binary-encounter-Bethe (BEB) theory on Hartree-Fock orbitals with an ωB97M-V threshold run on gaseous Zn(NEt2), name: (diethylamido)zinc (remark: not checked against measurements) finished: electron-impact ionization rate coefficient (Maxwellian electrons, kT = 2 eV) = 1e-15 m³/s, electron-impact ionization rate coefficient (Maxwellian electrons, kT = 3 eV) = 5.5e-15 m³/s
LC-ωPBE-D3(BJ)/SMD//B3LYP-D4 run on aqueous cleavage of the Ge-S bond of Ge(OH)3-SGeH3 (a cluster model of sulfur-passivated germanium) by H3PO4, 3 further explicit waters, etchant at 1 mol/L, associative path (remark: this method missed its lab check) finished: Gibbs energy of the reactant complex relative to the separated reactants (25 °C) = 19.6 kJ/mol
r2SCAN+rVV10//rev-vdW-DF2 run on SiHCl2 on Si-terminated tetragonal WSi2(112) in the presence of preadsorbed oxygen (14.5 × 10¹⁴ atoms/cm²), 1.24 nm² cell (remark: the same calculation in rev-vdW-DF2 missed its lab check on clean surfaces; the surface itself rearranges; the layer rearranges into a higher form than its reference, and a lower one may exist; an adsorbed state may be short-lived; the layer has a lower arrangement that the search missed; may include a further rebuilding of the surface) finished: formation energy (against HCl(g), SiH4(g) and H2(g)) = -0.96 eV, change in adsorption energy from the clean surface (positive if weaker) = 1.83 eV
r2SCAN-D4//ωB97X-D3(BJ) run on IrCl(CO)3···SiH3 pre-reaction complex for gas-phase abstraction leading to Ir(CO)3 + SiH3Cl, doublet (remark: not checked against measurements; strong spin-orbit coupling is left out) finished: enthalpy at 298 K relative to the separated reactants = -149.7 kJ/mol